Computed values

Hf(MeCp)2Me(OMe) adsorbed on bare RuO2(110), coverage 0.85 per nm², reacted: its Hf on 1 O, rearranged, and in the adsorbate 4 Hf-C bonds opened and 1 C-C bond formed by rev-vdW-DF2 (remark: the same calculation in r2SCAN+rVV10 missed its lab check; other products may be lower) -> reactive adsorption energy from the gas (negative if exothermic) -3.06 eV
α-cristobalite SiO2(101) with 4.9 single silanols per nm², reaction O-Si(SiCl3)Cl2* + H → O-Si(SiCl3)Cl* + HCl (ligand's removal by a hydrogen atom; following O-H* + Si2Cl6 → O-Si(SiCl3)Cl2* + HCl; the grafted Si is bonded to one O of the surface; SiCl3 = trichlorosilyl), 1.63 nm² cell by rev-vdW-DF2//r2SCAN+rVV10 (remark: not checked against measurements) -> adsorption energy before reaction, E(adsorbed) − E(separated) -0.04 eV, E_rxn (separated products vs. separated reactants) 0.03 eV, reaction energy from separated reactants to adsorbed products, before desorption -0.30 eV, desorption energy of the volatile product 0.34 eV